pristine TiN (100) facet, surface Ti atom (bonded to 5 N, and to C of the adsorbate; level with the adsorbate-free surface's top heavy atom; one of 2 alike) beside reacted NiCp2 (split into C5H5Ni (on N) and C5H5 (on Ti)), adsorbed at an areal density of 0.86/nm² by r2SCAN ΔSCF on r2SCAN+rVV10 geometries (remark: its lab check passed, but had no case like this; other products may be lower) → Ti 2p3/2 binding energy shift relative to the substrate peak 0.22 eV, ΔBE_initial(Ti 2p3/2) vs. substrate peak 0.33 eV, relaxation contribution to the Ti 2p3/2 chemical shift with respect to the substrate peak -0.11 eV
hydroxylated anatase TiO2(001), with 4.7 terminal OH per nm², surface Ti atom (bonded to 5 O, and to N of the adsorbate; 1.6 Å below the adsorbate-free surface's top heavy atom) beside intact adsorbed HNMe2, coverage 0.78 per nm² by r2SCAN ΔSCF on r2SCAN+rVV10 geometries (remark: the real surface's full reconstruction is left out; at best metastable, as a reacted form is lower; less sure for a transition metal in a compound) → Ti 2p3/2 binding energy shift relative to the substrate peak -0.16 eV, ΔBE_initial(Ti 2p3/2) vs. substrate peak -0.28 eV, relaxation contribution to the Ti 2p3/2 chemical shift with respect to the substrate peak 0.12 eV